DFT results

Task: estimate the r2SCAN+U result for distorted infinite-layer FeCaO2.
Answer: specific heat capacity at room temperature 0.655 J/(g K)

Q: What does r²SCAN give for AlLi3N2 (Ia-3, #206) (T = 600 K)?
A: The phonon frequency at which cumulative κ_lat reaches 50% of the total is 119 cm^-1 and the phonon frequency at which cumulative κ_lat reaches 90% of the total is 355 cm^-1.

Q: What does r²SCAN give for ordered Mg0.5Hg0.5Te (I-42d, #122) (remark: signs depend on the cell's orientation)?
A: The second harmonic generation (SHG) coefficient d14 is 85.7 pm/V.

Task: estimate the HSE06 with spin–orbit coupling result for Bi2CaO6 (P42/mnm, #136).
Answer: intrinsic carrier conc. (T = 600 K) 3.7e+15 cm⁻³ and intrinsic carrier conc. (T = 900 K) 1.8e+17 cm⁻³

Task: estimate the r²SCAN result for BiSc3S6 (P21/m).
Answer: εs 44

Q: What does r²SCAN give for Cu2AgPS4 (Pmn21, #31)?
A: The root-mean-square displacement of Ag along one axis at 298 K is 0.155 Å, the root-mean-square displacement of Cu along one axis at 298 K is 0.126 Å, the root-mean-square displacement of P along one axis at 298 K is 0.084 Å and the root-mean-square displacement of S along one axis at 298 K is 0.101 Å.

Q: What does r²SCAN give for AsPO5 (P212121, #19)?
A: The highest LO frequency of the IR-active modes is 1181 cm^-1.

Task: estimate the r2SCAN+rVV10 result for ordered Hg0.5Cd0.5Se (P-4m2, #115) (remark: without LO-TO splitting).
Answer: ω_max(Γ) 183 cm^-1

Q: What does HSE06 give for IrSnSr2O6 (P21/c, #14)?
A: The high-frequency dielectric constant is 5.06, the optical refractive index is 2.25, the birefringence magnitude is 0.066, the sub-bandgap reflectance is 0.148 and the electronic polarisability is 17.6 Å³ per formula unit.

Task: estimate the r2SCAN+U result for FeNaPO4 (Pnma, #62) (T = 300 K).
Answer: phonon frequency at which cumulative κ_lat reaches 50% of the total 76 cm^-1 and phonon frequency at which cumulative κ_lat reaches 90% of the total 253 cm^-1

Q: What does r²SCAN give for BiGd3O7 (P-1, #2)?
A: The root-mean-square displacement of Gd along one axis at 0 K is 0.031 Å, the root-mean-square displacement of Bi along one axis at 0 K is 0.026 Å and the root-mean-square displacement of O along one axis at 0 K is 0.058 Å.

Task: estimate the r²SCAN result for Zn2HfO4 (C2/m).
Answer: average volume per atom 13 Å^3/atom

Task: estimate the r2SCAN+rVV10 and r2SCAN result for CdAg2GeTe2Se2 (C2, #5).
Answer: largest effective e31 of a substrate-clamped film 0.25 C/m2 and energy harvesting figure of merit in the optimum orientation 0.5 GPa

Q: What does r²SCAN give for Li2O2 (Pnma, #62) (T = 300 K)?
A: The phonon frequency at which cumulative κ_lat reaches 50% of the total is 140 cm^-1 and the phonon frequency at which cumulative κ_lat reaches 90% of the total is 271 cm^-1.

Task: estimate the r²SCAN result for double perovskite YBa2SbO6 (Fm-3m, #225).
Answer: vibrational Helmholtz free energy at 50 K 55 meV per atom, vibrational Helmholtz free energy at 100 K 52 meV per atom, vibrational Helmholtz free energy at 200 K 39 meV per atom, vibrational Helmholtz free energy at 298 K 17 meV per atom, vibrational Helmholtz free energy at 600 K -87 meV per atom and vibrational Helmholtz free energy at 1000 K -282 meV per atom

Q: What does r²SCAN give for Zn3Ti3O (Fd-3m, #227)?
A: The pressure shift rate of the highest-frequency vibrational mode is 6.6 cm-1/GPa, the −d ln ω_max/d ln V is 1.96, the minimum of −∂ln ωi/∂ln V over modes with ωi ≥ 50 cm-1 is 1.01 and the B0 is 148 GPa.